First-principles data

| Crystal | Symmetry | Theory | Theoretical smallest direct gap [eV] | lab value |
|---|---|---|---|---|
| AlAs₄Ga₃ | Cm | GLLB-SC | 1.334 | Ga0.75Al0.25As (alloy, F-43m): band gap 1.81 eV (film, 300 K, direct, reflectivity) |